We ran HSE06 on Cu2 O1 Ti3(001) (P4132, no. 213) (6.6-Å-thick slab) (remark: doubtful: it includes the strain energy of another functional's geometry) and found that its γ_surf is 2.05 J m-2.
We ran r2SCAN+SOC on Ca substituting for Ba in BaIrGe (P213) (1 in 8) and found that its substitution energy is 0.17 eV.
We ran PBEsol on L21 ZrNi2Ga(110) (4.3-Å-thick slab) and found that its γ_surf is 1.75 J m-2.
When a neutral S vacancy (site 10 of 10) in Hf2Zr2TiS10 (Cm) (30-atom cell) is calculated with rev-vdW-DF2 (remark: doubtful: the moment doesn't fit the electron count, so bands are partly filled on this k-mesh), the calculated max. energy gap near E_F is 0.731 eV and the calculated occupied-unoccupied gap is 0.000 eV.
When the neutral Na self-interstitial (Na_i) in Ag1 Cl6 Na1 (P-1, no. 2) (32-site supercell) is calculated with rVV10, the largest local spin magnetic moment μ_spin is 0.177 μB.
When Pt incorporated on the Rh sublattice (PtRh) in Al1 Ir1 Rh1 Zn1 (F-43m, no. 216) (1 out of 8) is calculated with PBEsol (remark: doubtful), the substitution energy is -0.24 eV.
When As2 Cu1 Mg2 O8 (P-1, no. 2) is calculated with PBEsol, the calculated E_gap is 0.80 eV.
When a neutral Al monovacancy (VAl) (site 1 of 5) in ordered AlAs0.4Sb0.6 (R3m, no. 160) (40-site supercell) is calculated with LDA (remark: doubtful: the moment doesn't fit the electron count, so bands are partly filled on this k-mesh), the net spin magnetisation per cell is 0.770 μB and the largest local spin magnetic moment μ_spin is 0.362 μB.
We ran HSE06 on MoSi5C6 (P3m1) and found that its electronic density of states near the Fermi level (within about 0.4 eV) is 0.117 states/eV per atom.
We ran LDA on Re incorporated on the In sublattice (ReIn) (3-fold site) in In3 Se4 (R-3m, no. 166) (1 out of 12) and found that its electronic density of states near the Fermi level (within about 0.4 eV) is 0.333 states/eV per atom.
When the (001) surface of Zr2In (C2/m) (6.9 Å film) is calculated with r²SCAN, the avg. NN distance r_NN is 3.064 Å, the film thickness (nucleus to nucleus) is 4.889 Å and the min. internuclear distance is 3.028 Å.
We ran PBEsol on Ag2 Ba1 In2(100) (P4/nmm, no. 129) (4.8-Å-thick slab) (remark: doubtful: the cells may differ in a second way, such as a distortion that only some of them made, so their differences needn't come from the stated change) and found that its vacuum work function is 3.54 eV.
When a two-dimensional crystal of Cl1 H2 La1 (R-3m, no. 166) (1 monolayer) is calculated with HSE06+D3, the thickness between the outermost atoms is 7.067 Å and the unit-cell edge length a is 3.985 Å.
When chalcopyrite CuGaSe2(110) (4.0-Å-thick slab) is calculated with HSEsol, the CBM depth below vacuum is 3.47 eV. In the lab, CuGaSe2 (I-42d) shows an electron affinity of 4 eV.
We ran LDA on Al1 Hf2 Si2(100) (Immm, no. 71) (9.6-Å-thick slab) and found that its vacuum work function is 4.54 eV.
When Ga1 Pt1 V1 (Cmcm, no. 63) is calculated with PBEsol+DMFT, the largest long-lived d-shell local moment in the paramagnetic state is 1.547 μB and the largest unscreened (instantaneous) d-shell local moment is 2.371 μB.
When ordered BaAgCuSe1.5S0.5 (Cm, no. 8) is calculated with HSE06, the heat of formation is -1.03 eV/atom.
When Pt3Cu4 (I4/mmm) is calculated with PET-OMat-S (machine-learned potential) (remark: without LO-TO splitting), the maximum zone-center phonon frequency (no LO-TO splitting) is 234 cm⁻¹.
When As2 Sc7 Te2 (Imm2, no. 44) is calculated with BEEF-vdW (remark: doubtful: the average over energy may be far from the value at the Fermi level itself, and can even change the other way), the electronic density of states near the Fermi level (within about 0.4 eV) is 1.023 states/eV per atom.
When Si1 Ta1 Ti1(100) (P4/nmm, no. 129) (10.7-Å-thick slab) is calculated with r2SCAN+SOC, the calculated E_gap is 0.00 eV.
We ran PBEsol on the neutral Si self-interstitial (Si_i) in ordered Sn0.25Ge0.5625Si0.1875 (P1, no. 1) (32-atom supercell, referenced to the pure elements) (remark: doubtful: a label or description may not fit the structure that was computed) and found that its formation energy E_f is 1.73 eV.
When the neutral Rh self-interstitial (Rh_i) in Ba1 Ir1 O6 Rh1 (P312, no. 149) (27-site supercell) is calculated with vdW-DF3-opt1 (remark: doubtful: the average over energy may be far from the value at the Fermi level itself, and can even change the other way), the electronic density of states near the Fermi level (within about 0.4 eV) is 0.580 states/eV per atom.
We ran r²SCAN on Na incorporated on the Hf sublattice (Na_Hf) in ordered Hf0.5Zr0.5V2 (F-43m, no. 216) (1 out of 4) and found that its substitution energy is 2.10 eV.
When As2 Au3 La1(010) (P-1, no. 2) (14.1-Å-thick slab) is calculated with PBEsol, the vacuum work function is 4.39 eV.